[NbO(OH)3(H2O)2](aq) + NO3⁻(aq) + H⁺(aq) ⇌ [NbO(NO3)(OH)2(H2O)2](aq) + H2O, ligand, in any protonation state: nitrate | PBE0-D3(BJ)/SMD//B3LYP-D4 with 12 explicit outer waters (remark: not checked against measurements, and ωB97M-V/SMD's mean absolute error on binding constants is 1.8 log units) | common logarithm of the reaction equilibrium constant at 25 °C 2.6
reaction [Hf(OH)4(H2O)2] + CH2O2 ⇌ [Hf(CHO2)(OH)3(H2O)2] + H2O in aqueous solution, ligand, in any protonation state: formate | r2SCAN-D4/SMD//B3LYP-D4 with 12 explicit outer waters (remark: not checked against measurements, and ωB97M-V/SMD's mean absolute error on binding constants is 1.8 log units) | common logarithm of the reaction equilibrium constant at 25 °C 4.9
aqueous ligand substitution [SiO(OH)3]⁻ + C2H6O2 → [SiO(C2H5O2)(OH)2]⁻ + H2O, ligand, in any protonation state: ethylene glycol | PBE0-D3(BJ)/SMD//B3LYP-D4 with 12 explicit outer waters (remark: not checked against measurements, and ωB97M-V/SMD's mean absolute error on binding constants is 1.8 log units) | common logarithm of the reaction equilibrium constant at 25 °C 0.4
reaction [TaF3(OH)2(H2O)] + HF ⇌ [TaF4(OH)(H2O)] + H2O in aqueous solution | ωB97M-V/C-PCM//B3LYP-D4 with no outer waters (remark: not checked against measurements, and ωB97M-V/SMD's mean absolute error on binding constants is 8.1 log units) | common logarithm of the reaction equilibrium constant at 25 °C 7.9